DFT results

[transition-state theory on r2SCAN+rVV10] bare (0001) face of ruthenium, reaction HfCp(NMe2)3 → Hf(C5H5)(NMe2)2* + NMe2* (HfCp(NMe2)3 = (cyclopentadienyl)tris(dimethylamido)hafnium) at a full inhibitor layer of 1-octanethiol (bound by OctSH → C8H17S* + ½ H2; 5.7 per nm²), 1.57 nm² cell, gas at 10 Pa (remark: not checked against measurements; a structure isn't fully relaxed; a surface atom is drawn up, over an unknown barrier; from a constrained structure, not a true saddle; the final products' energy is unknown; the inhibitors move aside, over an unknown barrier; with estimated vibrations): log10 of the site-normalized net reaction rate in s⁻¹ at 150 °C, with competing channels neglected = -99.8, log10 of the site-normalized net reaction rate in s⁻¹ at 250 °C, with competing channels neglected = -82.0, log10 of the site-normalized net reaction rate in s⁻¹ at 350 °C, with competing channels neglected = -70.0
[r2SCAN+rVV10] bare Rh(111), inhibitor layer of butanethiol (bound by BuSH → C4H9S* + ½ H2), 0.99 nm² cell (remark: this method missed its lab check on layers' densities and losses): reaction energy per molecule for raising the grafting density from 0 to 1 nm⁻² = -2.44 eV
[optB88-vdW//r2SCAN+rVV10] Mo(110), with half a layer of O in threefold hollows (2×1), reaction HfCp(NMe2)3 → C11H22HfN3* + H* (by C-H scission, on the surface's metal atoms; HfCp(NMe2)3 = (cyclopentadienyl)tris(dimethylamido)hafnium), 1.12 nm² cell (remark: r2SCAN+rVV10 missed its lab check on barriers; a lower path may exist; crowded by its periodic images; other bonds change too): barrier height measured from the adsorbed state = 0.73 eV
[transition-state theory on optB88-vdW//r2SCAN+rVV10] hydroxylated hexagonal La2O3(0001) (10.0 OH/nm²), reaction [C6H6N]* + HfCl4 → Cl* + [C6H6N]HfCl3 at a full inhibitor layer of aniline (bound by aniline + OH* → C6H6N* + H2O; 3.3 per nm²), 1.20 nm² cell, gas at 10 Pa (remark: not checked against measurements; from a constrained structure, not a true saddle; in the adsorbed product the ligand only bridges to the surface; other bonds change too; the constraint may raise the top; the products lie above the transition state; the slab has a lower form; the surface has many forms, and lower ones may exist; with estimated vibrations): log10 of the site-normalized net reaction rate in s⁻¹ at 150 °C, with competing channels neglected = 1.5, log10 of the site-normalized net reaction rate in s⁻¹ at 250 °C, with competing channels neglected = 0.8, log10 of the site-normalized net reaction rate in s⁻¹ at 350 °C, with competing channels neglected = 0.3
[transition-state theory on r2SCAN+rVV10] amorphous SiO2 with 4.1 OH/nm², dicarbonyl(methylcyclopentadienyl)(nitrosyl)molybdenum adsorbed on a full inhibitor layer of acetic acid (bound by AcOH + OH* → C2H3O2* + H2O; 3.4 per nm²), less one molecule per cell,, 1.45 nm² cell (remark: not checked against measurements; one patch of a glass that a learned potential made; the slab has a lower form; with estimated vibrations): molecular desorption activation energy from the local Arrhenius slope at 250 °C = 0.66 eV, log10 of the pre-exponential for desorption of the adsorbed molecule without reaction, in s⁻¹, at 250 °C = 17.9, 150 °C rate constant for desorption as the intact molecule, as log10(k/s⁻¹) = 10.0, 250 °C rate constant for desorption as the intact molecule, as log10(k/s⁻¹) = 11.5, 350 °C rate constant for desorption as the intact molecule, as log10(k/s⁻¹) = 12.5
[transition-state theory on rev-vdW-DF2//r2SCAN+rVV10] amorphous TiO2 with 4.1 OH/nm², reaction O-[C3H9Si]* + HfCl4 → O-HfCl3* + [C3H9Si]Cl at a full inhibitor layer of (dimethylamino)trimethylsilane (bound by SiMe3(NMe2) + H* → SiC3H9* + C2H7N; 3.4 per nm²), 1.46 nm² cell, gas at 10 Pa (remark: not checked against measurements; from a constrained structure, not a true saddle; includes a rearrangement of the surface; one patch of a glass that a learned potential made; the top may be a constrained point on the way into the layer; with estimated vibrations): log10 of the back-reaction rate constant in s⁻¹ at 250 °C = 1.8
[r2SCAN+rVV10] amorphous HfO2 with 6.7 OH/nm², reaction O-H* + Hf(OiPr)4 → O-Hf(OiPr)3* + iPrOH (Hf(OiPr)4 = tetraisopropoxohafnium) at a full inhibitor layer of (dimethylamino)trimethylsilane (bound by SiMe3(NMe2) + H* → SiC3H9* + C2H7N; 2.5 per nm²), 1.19 nm² cell (remark: a surface atom is drawn up, over an unknown barrier; one patch of a glass that a learned potential made): transition-state Bader charge of the reacting H atom = 0.62 e, transition-state Bader charge of the reacting Hf atom = 2.68 e
[transition-state theory on optB88-vdW//r2SCAN+rVV10] OH/H-terminated Si0.5Ge0.5(100) (Si-OH and Ge-H on every dimer, alternating from side to side along the row), tricarbonyl(trimethylenemethane)ruthenium adsorbed on a full inhibitor layer of (dimethylamino)trimethylsilane (bound by SiMe3(NMe2) + H* → SiC3H9* + C2H7N; 3.3 per nm²), 1.22 nm² cell, gas at 10 Pa (remark: not checked against measurements; one random arrangement of the alloy; with estimated vibrations): log10(θ) at adsorption-desorption equilibrium for the intact molecule, 250 °C, reactions ignored = -8.5
[transition-state theory on optB88-vdW//r2SCAN+rVV10] bare cubic TaN(100), distorted, butanal adsorbed, 1.54 nm² cell, gas at 10 Pa (remark: not checked against measurements; a bond of the adsorbed molecule is much longer than in the gas; its electronic state is in doubt; the ideal slab's distortion is peculiar to this cell): log10(θ) at adsorption-desorption equilibrium for the intact molecule, 250 °C, reactions ignored = 0.0
[transition-state theory on rev-vdW-DF2//r2SCAN+rVV10] NH-terminated TiN(111) (a full NH monolayer on the sites of the next N layer), reaction N-H* + Hf(NEtMe)4 → N-Hf(NEtMe)3* + HNEtMe (Hf(NEtMe)4 = tetrakis(ethylmethylamido)hafnium), 1.47 nm² cell, gas at 10 Pa (remark: this method missed its lab check on sticking probabilities; from a constrained structure, not a true saddle; with estimated vibrations): k_B T² d ln k/dT for the reaction from the adsorbed state at 250 °C = 1.18 eV, log10 of the first-order rate constant for reaction of the adsorbed species, in s⁻¹, at 250 °C = -2.6, log10 of the reactive sticking coefficient at 250 °C = -15.4
[transition-state theory on optB88-vdW//r2SCAN+rVV10] bare (110) face of tungsten, reaction MoCl5 → MoCl4* + Cl* at a full inhibitor layer of phenol (bound by phenol → C6H5O* + ½ H2; 2.7 per nm²), less one molecule per cell,, 1.48 nm² cell, gas at 10 Pa (remark: not checked against measurements; with estimated vibrations): log10 of the site-normalized net reaction rate in s⁻¹ at 250 °C, with competing channels neglected = 4.1, log10 of the site-normalized net reaction rate in s⁻¹ at 400 °C, with competing channels neglected = 4.1, log10 of the site-normalized net reaction rate in s⁻¹ at 550 °C, with competing channels neglected = 3.9
[transition-state theory on HSE06-D3(BJ)//r2SCAN+rVV10] 4H-SiC(0001), with one OH on each top Si atom, bis(cyclopentadienyl)ruthenium adsorbed, 0.98 nm² cell, gas at 10 Pa (remark: not checked against measurements; on the hexagonally stacked one of this polytype's two terraces): log10(θ) at adsorption-desorption equilibrium for the intact molecule, 250 °C, reactions ignored = -7.5
[r2SCAN+rVV10] amorphous InGaZnO4 with 6.9 OH per nm², reaction Ru(dmbd)(CO)3 → RuC9H10O3* (in which its C bonds to the surface's O; Ru(dmbd)(CO)3 = tricarbonyl(2,3-dimethylbutadiene)ruthenium), 1.16 nm² cell (remark: one patch of a glass that a learned potential made; the slab has a lower form): d_TS(C–O) of the bond formed in the reaction = 1.65 angstrom, lower bound on the imaginary frequency along the reaction coordinate at the transition state = 114 cm^-1
[r2SCAN+rVV10] bare (111) face of copper, triethylaluminium adsorbed on a full inhibitor layer of butanethiol (bound by BuSH → C4H9S* + ½ H2; 6.1 per nm²), 1.48 nm² cell: minimum interatomic distance between Al of the adsorbed molecule and H of the inhibitor layer = 2.32 angstrom, elevation of the precursor's Al above the highest non-hydrogen atom of the undisturbed layer = 3.1 angstrom, net QTAIM (Bader) charge of the adsorbed species = 0.00 e
[optB88-vdW//r2SCAN+rVV10] AlN(0001) terminated by 75% Al-NH2 and 25% Al-NH3, following the surface step N-H(s) + MoO2Br2 → N-MoO2Br(s) + HBr, reaction MoO2Br* + H2 → MoHO2* + HBr, 1.00 nm² cell (remark: not checked against measurements; the polar slab has an unscreened field; the precursor's own reaction is doubtful): overall energy change of reaction from isolated reactants to isolated products = 1.51 eV
[r2SCAN+rVV10] amorphous Al2O3 with 7.2 OH per nm², reaction O-H* + SiH2Cl2 → O-SiH2Cl* + HCl, 1.11 nm² cell (remark: this method missed its lab check on barriers; a lower path may exist; an adduct forms first, over the path's highest saddle; one patch of a glass that a learned potential made; other bonds change too; the saddle covers only part of the step; the slab has a lower form): transition-state energy (relative to the separated reactants, after an earlier step) = -0.92 eV
[HSE06-D3(BJ)//r2SCAN+rVV10] Si(100)-(2×1) with one Si–OH and one Si–H per dimer and all Si–OH sites along the same edge of the row, reaction O-[C3H9Si]* + Hf(NMe2)4 → O-Hf(NMe2)3* + [C3H9Si]NMe2 (Hf(NMe2)4 = tetrakis(dimethylamido)hafnium) at a full inhibitor layer of (dimethylamino)trimethylsilane (bound by SiMe3(NMe2) + H* → SiC3H9* + C2H7N; 3.4 per nm²), less one molecule per cell,, 1.18 nm² cell (remark: not checked against measurements): E(adsorbed products) − E(separated reactants) = 0.37 eV
[optB88-vdW//r2SCAN+rVV10] clean CoSi2(111) terminated by a Si-Co-Si trilayer, HfCl4 adsorbed on a full inhibitor layer of butanethiol (bound by BuSH → C4H9S* + H*; 3.6 per nm²), 1.10 nm² cell (remark: not checked against measurements): energy of molecular adsorption, with negative values meaning bound = -0.56 eV
[transition-state theory on optB88-vdW//r2SCAN+rVV10] bare (110) face of tantalum, reaction Ru(EtCp)2 → C14H17Ru* + H* (by C-H scission; Ru(EtCp)2 = bis(ethylcyclopentadienyl)ruthenium), 1.23 nm² cell, gas at 10 Pa (remark: r2SCAN+rVV10 missed its lab check on sticking probabilities; the adsorbed molecule has a nearly broken bond; with estimated vibrations): k_B T² d ln k/dT for the reaction from the adsorbed state at 250 °C = 0.91 eV, log10 of the first-order rate constant for reaction of the adsorbed species, in s⁻¹, at 250 °C = 5.3
[transition-state theory on rev-vdW-DF2//r2SCAN+rVV10] amorphous Ta2O5 with 4.7 OH/nm², reaction O-H* + MoCp2H2 → O-MoH(C5H5)2* + H2 (MoCp2H2 = bis(cyclopentadienyl)dihydridomolybdenum), 1.27 nm² cell, gas at 10 Pa (remark: not checked against measurements; a structure isn't fully relaxed; one patch of a glass that a learned potential made; the slab has a lower form): common logarithm of k_des in s⁻¹ for the volatile product at 250 °C = 12.9
[transition-state theory on rev-vdW-DF2//r2SCAN+rVV10] amorphous MoO3 with 4.1 OH/nm² (model of the native oxide on Mo), reaction Ru(tmm)(CO)3 → Ru(tmm)(CO)2* + CO (Ru(tmm)(CO)3 = tricarbonyl(trimethylenemethane)ruthenium) at a full inhibitor layer of aniline (bound by aniline + OH* → C6H6N* + H2O; 2.7 per nm²), less one molecule per cell,, 1.46 nm² cell, gas at 10 Pa (remark: not checked against measurements; from a constrained structure, not a true saddle; one patch of a glass that a learned potential made; with estimated vibrations): k_B T² d ln k/dT for the reaction from the adsorbed state at 250 °C = 1.97 eV, log10 of the first-order rate constant for reaction of the adsorbed species, in s⁻¹, at 250 °C = -5.0, log10 of the reactive sticking coefficient at 250 °C = -15.3
[transition-state theory on r2SCAN+rVV10 (no better than guessing on published processes)] bare Ru(0001) versus amorphous Si2N2O with 1.7 NH2, 3.4 OH and 3.4 NH per nm², initial uptake of tricarbonyl(2,3-dimethylbutadiene)ruthenium with no inhibitor, precursor at 10 Pa (remark: this method missed its lab check on sticking probabilities; first steps on ideal surfaces, not a film's selectivity; one patch of a glass that a learned potential made; the slab has a lower form; this approach missed its lab check on selectivity; uptake on Ru(0001) may be too high): log10[uptake rate on Ru(0001) / uptake rate on Si2N2O] at 150 °C = 16.6, log10[uptake rate on Ru(0001) / uptake rate on Si2N2O] at 250 °C = 14.5, log10[uptake rate on Ru(0001) / uptake rate on Si2N2O] at 350 °C = 13.0
[transition-state theory on optB88-vdW//r2SCAN+rVV10] bare NiAl(110) slab, reaction Ru(EtCp)2 → C14H17Ru* + H* (by C-H scission; Ru(EtCp)2 = bis(ethylcyclopentadienyl)ruthenium) at a full inhibitor layer of aniline (bound by aniline → C6H6N* + ½ H2; 4.3 per nm²), 0.92 nm² cell, gas at 10 Pa (remark: not checked against measurements; from a constrained structure, not a true saddle; the final products' energy is unknown; with estimated vibrations): log10 of the site-normalized net reaction rate in s⁻¹ at 150 °C, with competing channels neglected = -35.3, log10 of the site-normalized net reaction rate in s⁻¹ at 250 °C, with competing channels neglected = -28.7, log10 of the site-normalized net reaction rate in s⁻¹ at 350 °C, with competing channels neglected = -24.1
[ωB97M-V//r2SCAN+rVV10] amorphous Si3N4 with 4.3 NH2 and 4.3 NH per nm², HfCl4 adsorbed on a full inhibitor layer of octylphosphonic acid (bound by OctPO3H2 + NH2* → PC8H18O3* + NH3; 4.3 per nm²), 1.16 nm² cell (remark: not checked against measurements; one patch of a glass that a learned potential made; the slab has a lower form): energy of molecular adsorption, with negative values meaning bound = -0.55 eV
[RPBE//r2SCAN+rVV10] bare TiC(100), reaction Ru(EtCp)2 → Ru(EtCp)* + EtCp* (Ru(EtCp)2 = bis(ethylcyclopentadienyl)ruthenium), 1.21 nm² cell (remark: r2SCAN+rVV10 missed its lab check on barriers; a structure isn't fully relaxed; crowded by its periodic images): barrier height measured from the adsorbed state = 2.55 eV, E_TS relative to the separated reactants = 3.06 eV
[transition-state theory on optB88-vdW//r2SCAN+rVV10] OH-terminated a-WO3 (4.1 OH/nm²) as a model for tungsten native oxide, HfCl4 adsorbed on a full inhibitor layer of 3-hexyne (bound by hexyne + H* → C6H11*; 2.7 per nm²), 1.46 nm² cell (remark: not checked against measurements; one patch of a glass that a learned potential made; with estimated vibrations): molecular desorption activation energy from the local Arrhenius slope at 250 °C = 0.64 eV, 150 °C rate constant for desorption as the intact molecule, as log10(k/s⁻¹) = 10.2, 250 °C rate constant for desorption as the intact molecule, as log10(k/s⁻¹) = 11.6, 350 °C rate constant for desorption as the intact molecule, as log10(k/s⁻¹) = 12.6
[transition-state theory on rev-vdW-DF2//r2SCAN+rVV10 (no better than guessing on published processes)] Si0.5Ge0.5(100), with OH on each dimer's Si and H on its Ge, on alternate sides of the row versus methylated amorphous SiO2 (a model of SiOCH), with 2.8 Si-CH3 and 1.4 OH per nm², initial uptake of bis(ethylcyclopentadienyl)ruthenium with no inhibitor, precursor at 10 Pa (remark: this method missed its lab check on sticking probabilities; first steps on ideal surfaces, not a film's selectivity; one patch of a glass that a learned potential made; the slab may have a lower form; this approach missed its lab check on selectivity; uptake on SiOCH may be too high; uptake on hydroxylated SiGe may be too high): log10 uptake-rate selectivity of hydroxylated SiGe over SiOCH at 250 °C = 1.9, log10 uptake-rate selectivity of hydroxylated SiGe over SiOCH at 350 °C = 0.9